Computed values

aminated monoclinic HfO$_2$(001) with 3.8 × 10¹⁴ cm⁻² bridging NH$_2$ and 3.8 × 10¹⁴ cm⁻² bridging OH, reaction C4H9S* → C4H8 + S* + H* at a full inhibitor layer of butanethiol (bound by BuSH + NH2* → C4H9S* + NH3; 3.8 per nm²), cell footprint 1.06 nm²
functional: rev-vdW-DF2//r2SCAN+rVV10
remark: r2SCAN+rVV10 missed its lab check on layers' densities and losses; other bonds change too; the slab has a lower form
energy of reaction to the adsorbed products: 1.68 eV
energy of reaction to the separated products: 2.10 eV
energy cost of desorbing the volatile by-product: 0.42 eV